First-principles data

Within hybrid DFT (HSE06), Ba5P2O2 (Fmmm) is found to have a calculated E_gap of 1.4 eV.
Within DFT (r2SCAN), CrWTi (I4mm, no. 107) is found to have an EFG Vzz (Ti) of -1.14 ×10²¹ V/m², an EFG asymmetry (Ti) of 0.00, a magnitude of the Ti quadrupole coupling constant of 6.81 MHz, a Ti NQR frequency ν_NQR (highest line) of 1.46 MHz, an EFG Vzz (W) of 8.16 ×10²¹ V/m² and an EFG asymmetry (W) of 0.00.
Within r²SCAN shifted to the HSE06 gap, RbHgClF2 (P4/mmm) is found to have a static refractive index n(0) of 1.74, a high-frequency dielectric constant of 3.03, a real part of the complex refractive index at 589 nm of 1.79, a long-wavelength birefringence of 0.150, a Δn at 589 nm of 0.173 and an energy at which direct absorption first reaches 1 per micrometre of 3.81 eV.
Within DFT (r2SCAN), La2YNpO8 (P2/m) is found to have an out-of-plane hole effective mass (⊥ ab) of 0.70 m0, a m*h,b of 5.1 m0 and an a-axis hole mass mh,a of 10 m0.
Ra2Ca2P2O (I4/mmm) was studied in r²SCAN+rVV10, where its convex hull distance ΔE_hull equals 0.0 meV per atom, its E_coh equals 4.37 eV atom⁻¹, its crystallographic density Dx equals 5.44 g/cm3 and its formation energy per atom including spin-orbit coupling equals -1.845 eV atom⁻¹.
Within DFT (r2SCAN), ordered Fe2NiGe0.5Si0.5 (P-4m2, no. 115) is found to have an EFG Vzz (Ni) of -0.09 ×10²¹ V/m², an EFG asymmetry (Ni) of 0.25, a magnitude of the Ni quadrupole coupling constant of 0.361 MHz, a Ni NQR frequency ν_NQR (highest line) of 0.182 MHz, an EFG Vzz (Ge) of 0.01 ×10²¹ V/m² and an EFG Vzz (Si) of 0.05 ×10²¹ V/m².
PaLaN2Te (I4mm, no. 107) was studied in r²SCAN shifted to the HSE06 gap + SOC, where its static refractive index n(0) equals 3.03, its high-frequency dielectric constant equals 9.15, its real part of the complex refractive index at 589 nm equals 3.55, its long-wavelength birefringence equals 0.216, its Δn at 589 nm equals 0.321 and its energy at which direct absorption first reaches 1 per micrometre equals 1.85 eV.
U2Co2Al (P4/mbm) was studied in DFT (r2SCAN) (remark: metallic, and in good metals electrons carry most of the heat), where its bulk-to-shear modulus ratio equals 3.27, its longitudinal acoustic velocity equals 3.57 km s⁻¹, its transverse sound velocity equals 1.66 km s⁻¹, its average sound velocity equals 1.87 km s⁻¹, its Debye temperature (ΘD) equals 216 K and its minimum lattice thermal conductivity equals 0.58 W m-1 K-1.
Within r²SCAN+rVV10, ordered K1.5Li1.5As (R-3m, no. 166) is found to have an electron effective mass in the ab plane of 0.21 m0 and an electron effective mass along c of 0.25 m0.
Ba2SiP2 (P21/c, no. 14) was studied in r²SCAN+rVV10 shifted to the HSE06 gap, where its calculated absorption onset energy minus bandgap equals 0.37 eV and its energy at which direct absorption first reaches 10 per micrometre equals 1.79 eV.
Within r²SCAN+rVV10, NH9P2O8 (P21/c, no. 14) is found to have a splitting of the top two valence bands of 0.00 eV.
Cu6MgGe2 (P4/mmm, no. 123) was studied in DFT (r2SCAN), where its formation energy equals 0.0 eV atom⁻¹.